DFT results

Calculations on Pd3Au2In2Sn (R3m) with optB88-vdW yield a density of electronic states g(E) within roughly 0.2 eV on either side of the Fermi level of 0.357 states/eV per atom.
With PBEsol, we obtain for Sn substituting for Fe (next to 4 Fe and 4 Ga) in D03 Fe3Ga (Fm-3m) (1 in 24) (remark: doubtful: the average over energy may be far from the value at the Fermi level itself, and can even change the other way) a density of electronic states g(E) within roughly 0.4 eV on either side of the Fermi level of 0.890 states/eV per atom.
With PBEsol, we obtain for a neutral F vacancy defect in Sr2FeO3F (No. 107) (periodic cell with 28 atoms) a cell spin magnetic moment of 1 μB and a maximum local spin moment of 3.354 μB.
Calculations on V2Cl3Br3 (No. 189) with r²SCAN+D3(BJ) yield a lattice constant a of 6.302 Å and a unit cell dimension c of 5.992 Å.
With HSE12s, we obtain for the (100) surface plane of Ru-Ni-Cu-Al compound Ru2NiCuAl4 (No. 107) (t_film = 8.0 Å) a density of electronic states g(E) within roughly 0.2 eV on either side of the Fermi level of 0.367 states/eV per atom.
With r2SCAN, we obtain for the (001) surface of Sr2Sn (Pnma) (5.0 Å film) a mean nearest-neighbour distance of 3.209 Å, a film thickness t from the outermost nuclear positions of 2.768 Å and a separation of the closest pair of atoms of 3.209 Å.
With BEEF-vdW, we obtain for the (0001) surface plane of Ni-Sn compound Ni3Sn4 (No. 166) (t_film = 8.7 Å) an electron work function of 4.08 eV.
With HSE06, we obtain for the (110) surface plane of Co-Pt-Cu compound Co2Pt2Cu (No. 44) (t_film = 8.5 Å) (remark: doubtful: the run may have ended in a false, metastable or unconverged electronic or spin state) an electron work function of 4.92 eV.
Calculations on Be at the Ga position in corundum-type Ga2O3 (substituted fraction x = 1/16) with PBEsol yield a cell spin magnetic moment of 1 μB and a maximum local spin moment of 0.169 μB.
With PBEsol, we obtain for the (11-20) surface plane of Li2YO6I (No. 148) (t_film = 10.3 Å) a computed Eg (direct) of 1.207 eV.
Calculations on the (10-10) surface plane of Sr-Pd-Al compound SrPd2Al (No. 166) (t_film = 10.0 Å) with PBEsol yield a surface energy γ of 1.30 J/m2.
With r2SCAN, we obtain for the (10-10) surface plane of SrNi3Ge2 (strontium nickel germanide) (No. 194) (t_film = 3.5 Å) a mean nearest-neighbour distance of 2.433 Å, a film thickness t from the outermost nuclear positions of 2.747 Å and a separation of the closest pair of atoms of 2.204 Å.
With rigid-ion Morse (force field), we obtain for Sc4SiGeO10 (No. 119) an incompressibility of 181 GPa.
With HSE12s, we obtain for P at the S position (site 7 of 7) in Ta2W2S7Se (No. 8) (substituted fraction x = 1/21) a density of electronic states g(E) within roughly 0.4 eV on either side of the Fermi level of 0.228 states/eV per atom.
With SevenNet-0 (machine-learned potential), we obtain for TcPtO4 (technetium platinum oxide) (No. 14) an elastic-constant Debye temperature TD of 362.4 K.
Calculations on Mg substituting for Cd in CdZn3O4 (Pmn21) (1 in 4) with r2SCAN yield a lattice constant a of 6.612 Å, a lattice parameter b of 5.723 Å, a unit cell dimension c of 5.301 Å, a mean dopant-site bond length (CN = 4) of 1.990 Å and a ΔV/V (per-atom volumes) of -1.949 %.
With r2SCAN, we obtain for HfZr3V2N6 (hafnium zirconium vanadium nitride) (No. 2) a density of electronic states g(E) within roughly 0.4 eV on either side of the Fermi level of 0.466 states/eV per atom.
With r²SCAN+D3(BJ), we obtain for 4H(b)-TaSe2 a density of electronic states g(E) within roughly 0.4 eV on either side of the Fermi level of 0.526 states/eV per atom.
With r2SCAN, we obtain for the Cr-Co compound Cr7Co (No. 123) (middle impurity pair) (remark: doubtful) a density of electronic states g(E) within roughly 0.4 eV on either side of the Fermi level of 0.518 states/eV per atom, a degree of spin polarisation around EF of 75.32 %, a cell spin magnetic moment of 6.432 μB and a maximum local spin moment of 2.610 μB.
Calculations on the Nb-Cr-Mo compound NbCrMo4 (No. 10) with PET-OMat-S (machine-learned potential) yield an incompressibility of 230 GPa.
Calculations on CaAgO2 (calcium silver oxide) (No. 12) with HSE06 yield a heat of formation of -1.53 eV atom⁻¹.
With PBEsol, we obtain for a neutral Ni antisite on the Cu site in Mg-Ni-Cu compound Mg2NiCu3 (No. 166) (24-atom cell, chemical potentials of the pure elements) an energy of formation of -0.03 eV.
Calculations on In at the Mg position (site 2 of 2) in Mg3ZnO4 (magnesium zinc oxide) (No. 15) (substituted fraction x = 1/12) with PET-OMat-S (machine-learned potential) yield an energy of substitution of 4.94 eV.
With HSE06, we obtain for La3NTe3 (C2/m) a lattice constant a of 8.809 Å, a lattice parameter b of 13.11 Å, a unit cell dimension c of 7.897 Å and a cell angle beta (conventional cell) of 102.9 °.